First-principles data

compound; symmetry; functional; result
CrAg3; Pm-3m; r²SCAN+SOC; "DOS within ~0.2 eV of EF 0.286 states/eV per atom; maximum site-projected spin moment 4.100 Bohr magnetons; largest single-atom μ_orb (magnitude) 0.022 Bohr magnetons"
InB2; P6/mmm; WC; "DOS within ~0.2 eV of EF 0.274 states/eV per atom; average Fermi velocity 12.93 10⁵ m/s"
Nb2Cu5Al; Pmmm; r2SCAN meta-GGA; DOS within ~0.2 eV of EF 1.239 states/eV per atom
Ni3Sn; Fm-3m; r2SCAN meta-GGA; "DOS within ~0.2 eV of EF 0.666 states/eV per atom; average Fermi velocity 4.903 10⁵ m/s"